Calculated properties

bixbyite In2O3 (Ia-3), substitutional Mg on the In site paired with substitutional Ti on the In site, charge +1, spin 1/2, on the In site with 6 O at a mean 2.18 Å and the In site with 6 O at a mean 2.19 Å, about C1 symmetry, nucleus: O with 1 Ti at 1.93 Å, 1 In at 2.36 Å and 1 Mg at 2.48 Å, with the most spin
functional: HSE06
remark: a lower, rearranged state exists
isotropic ¹⁷O hyperfine constant A_iso: -57.3 MHz
¹⁷O dipolar hyperfine coupling T (A∥ = a_iso + 2T): -101 MHz
¹⁷O quadrupole coupling constant: -10.3 MHz
nuclear quadrupole coupling asymmetry η: 0.22
N↑ − N↓ in the atom's Voronoi cell: 0.656 electrons
net s-electron spin within the atom's projector augmented-wave sphere: 0.012 electrons

neodymium-doped ZrO2, monoclinic P21/c polymorph, 6.25% cation-site substitution, 1.56% of O sites vacant as compensation, in-plane lattice fixed to the polar phase's (111) plane at +2% biaxial strain, most stable orientation of this phase, one Zr30Nd2O63 special quasirandom structure
functional: r2SCAN+rVV10
remark: not checked against measurements
mean strain-clamped static permittivity, electronic plus ionic: 21.7
strain-clamped static relative permittivity normal to the film, long axis at about 55° and twofold axis at about 55° to the normal, which lies in the obtuse angle: 22.1
mean high-frequency relative permittivity: 4.98
lowest principal static dielectric constant at constant strain: 18.9
median principal value of the static relative permittivity tensor, constant strain: 22.4
largest principal static dielectric constant at fixed strain: 23.9

extra Ni atom in amorphous sp²-bonded BN, Fermi level at the middle of the band gap
functional: PBEsol on r2SCAN geometries
remark: not checked against measurements; the glass is a bond-switching model
most stable charge state: 0.00 e

a free-standing (100) film of 6 cation layers cut from polar orthorhombic (Pca21) ZrO2, polar axis c, 1×2 cell, bare, doped with 1 Ge for Zr per 51 Å² cell, dopants in the second cation layer
functional: r2SCAN+rVV10
remark: not checked against measurements; includes the doped film's leaving its phase
mean doping-induced bond-vector change in cation layer 1 from the dopant-side face: 0.31 Å
mean doping-induced bond-vector change in cation layer 2 from the dopant-side face: 0.38 Å
mean doping-induced bond-vector change in cation layer 3 from the dopant-side face: 0.37 Å
mean doping-induced bond-vector change in cation layer 4 from the dopant-side face: 0.38 Å
mean doping-induced bond-vector change in cation layer 5 from the dopant-side face: 0.31 Å
mean doping-induced bond-vector change in cation layer 6 from the dopant-side face: 0.20 Å

β-Si3N4, Si-on-N antisite defect paired with a Si-on-N antisite defect, charge -1, spin 1/2, on the N site with 3 Si at a mean 1.73 Å and the N site with 3 Si at a mean 1.73 Å, about C1 symmetry, nucleus: Si with 4 N at 1.70 to 1.77 Å, 2.99 Å from the atom with the most spin
functional: PBEsol on HSE06 geometries
remark: this charge is never the stable one; the isotropic part lacks core polarization
²⁹Si isotropic hf coupling (A_xx + A_yy + A_zz)/3: -54.3 MHz
A_dip(²⁹Si) (A∥ = A_iso + 2A_dip): -2.72 MHz

fluorinated (-111) face of monoclinic-phase HfO2 carrying 18.3 fluorine atoms per square nanometer, surface Hf atom (bonded to 3 O and 4 F, and to S of the adsorbate; 2.1 Å below the adsorbate-free surface's top heavy atom) beside intact adsorbed MeSH, areal coverage of 0.76 per square nanometer
functional: PBEsol ΔSCF on r2SCAN+rVV10 geometries
remark: its lab check passed, but had no case like this; the surface is metastable, as it has a lower form; its calibration, in a metal, may not carry over; a bond of the surface opens; less sure for a transition metal in a compound
Hf 4f7/2 binding energy (referenced to the vacuum level of the adsorbate-free surface, calibrated to one measured line): 24.14 eV

gaseous Ta(NtBu)(NH2)3, name: triamido(tert-butylimido)tantalum
functional: G0W0@ωB97X-D3(BJ)//ωB97X-D3(BJ)
remark: not checked against measurements
E_B of occupied level 7 (numbered from the HOMO, degenerate levels grouped): 13.0 eV
E_B of occupied level 8 (numbered from the HOMO, degenerate levels grouped): 13.6 eV
E_B of occupied level 9 (numbered from the HOMO, degenerate levels grouped): 13.6 eV
E_B of occupied level 10 (numbered from the HOMO, degenerate levels grouped): 14.9 eV
E_B of occupied level 11 (numbered from the HOMO, degenerate levels grouped): 15.0 eV
E_B of occupied level 12 (numbered from the HOMO, degenerate levels grouped): 16.0 eV

As3≡Ga• dangling bond near the HfO2/GaAs(110) interface, 1.0 Å into the GaAs from interface 2, the lower (110) face of GaAs against HfO2, total charge 0, reaction: Ga• + H2O → Ga-OH + H
functional: LC-ωPBE
remark: one path at one site in one model; the dangling bond's spin starts on another atom; the released atom ends up bonded, not free; not checked against measurements
ΔE_TS vs. DB⁰ + H2O(g): 0.67 eV
relative energy of the final state (zero: separated neutral dangling bond and H2O gas molecule): -0.61 eV

wurtzite GaN, substitutional Ca on the Ga site paired with substitutional S on the N site, charge +1, spin 1/2, about Cs symmetry, nucleus: Ga with 4 N at 1.92 to 1.95 Å, 1.95 Å from the atom with the most spin, mean of 2 alike
functional: r2SCAN on HSE06 geometries
⁶⁹Ga quadrupolar coupling constant C_Q: 16.5 MHz
N↑ − N↓ in the atom's Voronoi cell: -0.008 electrons

Mo atom inserted into amorphous GeSe, mean of per-cell minimum-energy sites
functional: r2SCAN
remark: not checked against measurements; a learned potential made the glass; an electronic state is unsure; inside a band
transition level (+5/+6) above E_v: -0.54 eV

gaseous SiH3(iPr-amd), name: (N,N'-diisopropylacetamidinato)silane
functional: G0W0@ωB97X-D3(BJ)//ωB97X-D3(BJ)
E_B of occupied level 1 (numbered from the HOMO, degenerate levels grouped): 8.3 eV
E_B of occupied level 2 (numbered from the HOMO, degenerate levels grouped): 9.2 eV
E_B of occupied level 3 (numbered from the HOMO, degenerate levels grouped): 11.0 eV
E_B of occupied level 4 (numbered from the HOMO, degenerate levels grouped): 11.3 eV
E_B of occupied level 5 (numbered from the HOMO, degenerate levels grouped): 12.1 eV
E_B of occupied level 6 (numbered from the HOMO, degenerate levels grouped): 12.3 eV

O diffusion along the coincidence interface of Cu(111) with Al-terminated wurtzite AlN(0001), matched at 13:9 surface cells, rotated by 13.9°, AlN strained by -2.2% and -2.2%
functional: r2SCAN
remark: this method missed its lab check; an idealized interface
activation energy for migration of interstitial O along [-101]: 0.73 eV
activation energy for migration of interstitial O along [1-21]: 0.73 eV

antipolar orthorhombic (Pbca) Hf0.5Zr0.5O2 doped with 12.5 cat.% Y, charge-compensated by oxygen vacancies on 3.12% of the O sites, in-plane lattice fixed to the polar phase's (001) plane at 0% biaxial strain, most stable orientation of this phase, one Hf14Zr14Y4O62 special quasirandom structure
functional: r2SCAN
remark: not checked against measurements
pseudocubic lattice parameter, shortest axis: 5.090 Å
second-longest pseudocubic lattice parameter: 5.133 Å
long-axis lattice parameter of the pseudocubic cell: 5.273 Å

an O vacancy near the interface of HfO2 on GaN(0001), 0.8 Å into the amorphous HfO2 from interface 1, the Ga face, (0001), of GaN against HfO2, total charge +1, reaction: H in the O vacancy → the vacancy + H on a nearby anion
functional: HSE06 + transition-state theory with a kT/h prefactor
remark: one path at one site in one model; not checked against measurements
log10 of the ZPE-corrected forward rate constant in s⁻¹ at 125 °C: -11.5
log10 of the ZPE-corrected forward rate constant in s⁻¹ at 400 °C: -1.3

trivalent Si (one dangling bond, neighbors Ge, O and Si) near the interface between SiO2 and (001)-oriented Si0.5Ge0.5 epitaxially strained to Si, 0.7 Å into the Si0.5Ge0.5 from interface 2, total charge 0, reaction: Si-H → bare Si + H on a nearby anion
functional: HISS
remark: one path at one site in one model; the same calculation in HSE06 missed its lab check
energy barrier from the initial state to the transition state: 3.48 eV
barrier height for the reverse reaction: 0.72 eV
energy of the final state relative to the initial state: 2.76 eV

V_O in a-In-Ga-O (In:Ga = 1:5), E_F at CBM, ½O2 as reference state, 180-atom structure no. 5
functional: HSE06
remark: a learned potential made the glass; not checked against measurements
formation energy of the energetically most favourable site, charge +2: 2.95 eV

SiOₓ (amorphous, x = 1.5, cell formula Si44O66), reaction Si-Si + H2 → Si-H + H-Si of one molecule with one Si-Si bond, one scissile bond of 2.36 Å chosen for a low-energy transition state, 2 O and 2 Si around the attacked Si, 2 O and 2 Si around the leaving Si at 97°, 115° and 117° to the scissile bond
functional: r2SCAN on r2SCAN+rVV10 geometries
remark: the same calculation in r2SCAN+rVV10 missed its lab check on reaction energies; the glass is a bond-switching model
net reaction energy E_rxn (reference: molecule in vacuum and empty glass matrix, negative values favorable): 0.64 eV

V2N (P-31m), vacancy-mediated migration of Mn, substituting for V, as a complex with a vacant V site
functional: r2SCAN
Bader charge of Mn in the lowest-energy configuration: 0.60 e
m_Mn, lowest-energy state: 2.77 μB
ΔV_rel (ground state): -2.8 Å^3
minimum Mn-N distance in the ground state: 1.94 Å

unsupported (101) nanosheet comprising 8 cationic layers of m-ZrO2 (P21/c), H2O adsorbed on both faces, 3 per 42 Å² on each
functional: r2SCAN+rVV10
remark: not checked against measurements; sensitive to the arrangement of H; the k-mesh can miss a band edge
EA (bulk band edge, mean of both faces): 2.04 eV

bare Ru(0001), band of the C-C stretch of CH3 bonded to C (the 3rd highest in wavenumber of 4 such; one mode per cell) at the reacting site after the step SiH3(NiPr2) → SiH3* + NiPr2*, 1.0 nm² cell
functional: PBEsol
remark: the product may have lower forms
average interatomic distance in the bonds that stretch: 1.524 Å

TaSi2 (P6_222), freestanding nanowire (growth direction [0001], diameter 0.65 nm), 15-atom Ta5Si10 repeat unit
functional: r2SCAN
remark: partly reconstructed from the ideal cut
N(E_F): 0.222 states/(eV atom)

MoP (P-6m2), vacancy-mediated migration of Mn, substituting for P, as a complex with a vacant P site
functional: r2SCAN
remark: not checked against measurements
impurity–vacancy binding energy (positive if attractive): 0.01 eV

the aqueous cleavage of the Si-O bond of Si(CH3)2(OH)-OSiH3 (a cluster model of a low-k organosilicate) by HF with HCl, 3 further explicit waters, etchant at 1 mol/L, its parts already together, associative path
functional: r2SCAN-D4/SMD//B3LYP-D4
remark: this method missed its lab check; in ωB97M-V/SMD it lies below a neighboring minimum, so is no barrier from that side
G(TS3, Si-O breaking + H transfer) − G(separated reactants) at 25 °C: 57.5 kJ mol⁻¹

sapphire (Al2O3), substitutional Bi on the Al site, charge -1, spin 1/2, about C3 symmetry, nucleus: O with 4 Al at 1.88 to 2.00 Å, 2.95 Å from the atom with the most spin, mean of 3 alike
functional: HSE06
oxygen-17 hyperfine interaction tensor eigenvalue closest to zero: -48.8 MHz
¹⁷O principal hyperfine coupling constant (middle by magnitude): -48.9 MHz
¹⁷O HFC principal value A_ii (greatest in magnitude): -64.8 MHz
core contribution to the ¹⁷O Fermi contact term: 3.33 MHz